First-principles data

Cs3OBr [Pm-3m] was studied in a learned potential, harmonic, on a structure that the potential relaxed and DFT didn't, where its lowest optical phonon at Γ (negative if imaginary) by a learned potential equals -44 cm⁻¹, its highest phonon at Γ without the LO shift by a learned potential equals 112 cm⁻¹, its lowest phonon among the waves that double the cell (negative if imaginary) by a learned potential equals -28 cm⁻¹, its most imaginary phonon (negative, or 0 if there is none) by a learned potential equals -44 cm⁻¹ and its top of the phonon spectrum by a learned potential equals 281 cm⁻¹.

RbLiHgS2 [No. 119] was studied in a learned potential, harmonic, on a structure that the potential relaxed and DFT didn't, where its lowest optical phonon at Γ (negative if imaginary) by a learned potential equals 55 cm⁻¹, its highest phonon at Γ without the LO shift by a learned potential equals 329 cm⁻¹, its lowest phonon among the waves that double the cell (negative if imaginary) by a learned potential equals 27 cm⁻¹, its most imaginary phonon (negative, or 0 if there is none) by a learned potential equals 0 cm⁻¹, its top of the phonon spectrum by a learned potential equals 369 cm⁻¹ and its mean phonon frequency by a learned potential equals 171 cm⁻¹.